## clean NiSi(010) surface (indexed in Pnma with b as the shortest axis), surface Ni atom (bonded to H and 5 Si, and to Si of the adsorbate; 0.2 Å above the adsorbate-free surface's top heavy atom) beside intact adsorbed SiH2(NEt2)2, adsorption density 0.44 nm⁻²
PBEsol ΔSCF on r²SCAN+rVV10 geometries results
remark: its lab check passed, but had no case like this; the thin slab distorts; the surface is metastable, as it has a lower form; its calibration, in a metal, may not carry over
BE(Ni 2p3/2) relative to the Fermi edge with single-line experimental calibration: 853.19 eV